Computed values

formula  system  method  remark  result
non-crystalline In-Ga oxide of metal composition In:Ga = 1:1  O atom (bonded to 1 In and 2 Ga; 3.03 Å from the defect) at an O vacancy holding two H (charge +2; as one H on metal and a hydroxyl; the missing O was bonded to 1 In and 2 Ga; nearest metals Ga at 1.6 Å, In at 2.1 Å, Ga at 2.7 Å, Ga at 3.0 Å and In at 3.2 Å)  HSE06 on r²SCAN geometries  such values missed their lab check; a learned potential made the glass; the sign means little, as η is near 1  ¹⁷O quadrupolar coupling constant C_Q 3.52 MHz
amorphous SiO2 with 4.1 OH/nm²  H2O adsorbed on a full inhibitor layer of HCOOH (bound by HCOOH + OH* → CHO2* + H2O; 4.1 per nm²), 1.45 nm² supercell, gas pressure 10 Pa  transition-state theory on optB88-vdW//r²SCAN+rVV10  r2SCAN+rVV10 missed its lab check on layers' densities and losses; one patch of a glass that a learned potential made; the reference surface relaxed to a lower form; the slab has a lower form  common logarithm of the fraction of sites occupied by the intact molecule at equilibrium at 250 °C, disregarding reactions -5.7
amorphous Si2N2O with one added Mo atom  charge: +1, configurational average over supercells  DD-PBE0 on r²SCAN geometries  not checked against measurements; a learned potential made the glass; the guest binds to a flaw of the glass in some cells; an electronic state is unsure  migration barrier over 10 Å from the lowest-energy site 3.17 eV
the gas-phase dissociation IO2⁺ → IO⁺ + O  -  ωB97M-V//ωB97X-D3(BJ)  not checked against measurements; spin-contaminated  ΔE_diss(0 K) 1.99 eV